First-principles data

Zn5Ni2La, film, in (010) orientation,, about 7 Å thick (on the ordered crystal's own axes), with Cd for the outermost Zn / DFT (PBEsol) (remark: doubtful) / DOS near EF (about ±0.2 eV) 0.594 states/eV per atom
NiTi5Zr2Si8 in Pm, neutral Ti-on-Si antisite (Ti_Si) (site 8 of 8), 32-atom cell / DFT (LDA) / DOS near EF (about ±0.4 eV) 0.631 states/eV per atom
Ti2CF2 MXene / HSE06+D3(BJ) / DOS near EF (about ±0.4 eV) 0.254 states/eV per atom
TiPd2 in I4/mmm, Nb substituting for Pd, 1 in 18 / r²SCAN+D3(BJ) / DOS near EF (about ±0.4 eV) 0.672 states/eV per atom
SnPdSe4 in P2/m, two-dimensional (2D) nanosheet, 3 layers / rVV10 / cleaving energy 0.57 J/m2
hafnium triselenide in P21/m, Mg dopant on a Se site (Mg_Se) (site 3 of 3), 1 in 24 / r²SCAN+rVV10 / substitutional energy 2.22 eV
CuPt14Ta in P4/mmm, Al dopant on a Pt site (Al_Pt) (site 5 of 5), 3.57% Al / hybrid DFT (HSE06) / DOS near EF (about ±0.4 eV) 0.641 states/eV per atom
magnesium boron nitride in P4/mmm, Sn dopant on a B site (Sn_B), 1 in 4 / PET-OMat-S (machine-learned potential) / substitutional energy 5.62 eV
LuSi2NbO8 in I-4, neutral Nb vacancy, 48-atom cell, from the pure elements / hybrid DFT (HSE06) (remark: doubtful: it includes the strain energy of another functional's geometry) / formation enthalpy 18.74 eV
FeMnCaGe2 in I-4m2 / DFT (LDA) / DOS near EF (about ±0.2 eV) 0.681 states/eV per atom / spin polarization ratio near the Fermi energy -33.87 % / largest on-site spin moment 2.052 μ_B
ordered Mg0.5Zn0.5La in Fm-3m, (110)-oriented surface, 10.7 Å film / hybrid DFT (HSE06) / workfunction 2.99 eV
MnFeBr4 in R-3m / r²SCAN+rVV10 (remark: doubtful: the run may have ended in a false, metastable or unconverged electronic or spin state) / DOS near EF (about ±0.4 eV) 0.374 states/eV per atom / spin polarization ratio near the Fermi energy -99.99 %
SnHfMg2O6 in R3, neutral Sn monovacancy (V_Sn), 40-atom cell / hybrid DFT (HSE06) / calculated maximum bandgap in the neighbourhood of the Fermi energy 2.743 eV / calculated HOMO-LUMO energy gap ΔEHL 0.000 eV / net spin magnetisation per cell 4 μ_B / largest on-site spin moment 0.768 μ_B
CuNiLaSi2 in I-4m2, (100)-oriented surface, 8.2 Å film / AM05 / workfunction 3.55 eV
Zn2Rh3Zr in P-3m1 / vdW-DF3-opt1 / DOS near EF (about ±0.4 eV) 0.377 states/eV per atom
Cs3SbTe3 in R3m, Ge substituting for Sb, 1 in 4 / hybrid DFT (HSE06) / substitutional energy 0.70 eV
CaLa3Pt2 in Pmc21, neutral La-on-Ca antisite, 24-atom cell, from the pure elements / MACE-MPA-0 (machine-learned potential) / formation enthalpy -0.07 eV
Zn2Au4LaMg in R-3m, (10-10)-oriented surface, 5.1 Å film / hybrid DFT (HSE06) / DOS near EF (about ±0.2 eV) 0.480 states/eV per atom
SnGe5Si8 in Imm2, P dopant on a Ge site (P_Ge) (site 3 of 5), 1 in 10 / TM (remark: doubtful: it includes the strain energy of another functional's geometry) / substitutional energy 0.45 eV
WAl5 in P6322, Sn substituting for W, 1 in 8 / mBEEF / DOS near EF (about ±0.4 eV) 0.300 states/eV per atom
B2 uranium arsenide, (110)-oriented surface, 7.3 Å film / hybrid DFT (HSE06) / magnetic moment 1.48 μB per atom
Pt4Rh4Mo in I4/mmm, (110)-oriented surface, 11.5 Å film / r²SCAN+D3(BJ) (remark: doubtful: it includes the strain energy of another functional's geometry) / surface energy per unit area 2.80 J/m2
B3N2As in P3m1, neutral B monovacancy (V_B) (site 3 of 6), 48-atom cell, from the pure elements / hybrid DFT (HSE06) (remark: doubtful: it includes the strain energy of another functional's geometry) / formation enthalpy -2.93 eV
Fe7CoB4 in Amm2, neutral Co-on-B antisite, 36-atom cell, from the pure elements / hybrid DFT (HSE06) (remark: doubtful: it includes the strain energy of another functional's geometry) / formation enthalpy 1.64 eV